1. indium monoantimonide-I (110) surface, t_film = 11.6 Å: DFT (PBE) calculated E_g^dir 0.544 eV [expt.: bulk InSb (sphalerite, F-43m): band gap = 0.18 eV (at Γ)]
2. hexagonal KCaCO3F (11-20) surface [P-6m2, #187], t_film = 12.9 Å: DFT-LDA calculated E_g^dir 4.034 eV
3. orthorhombic strontium carbonate (110) surface [Pnma, #62], t_film = 5.6 Å: PBE0@PBE calculated E_g^dir 6.005 eV
4. trigonal K2Pb2PSb (11-20) surface [P3m1, #156], t_film = 8.9 Å: HSE06@PBE calculated E_g^dir 0.742 eV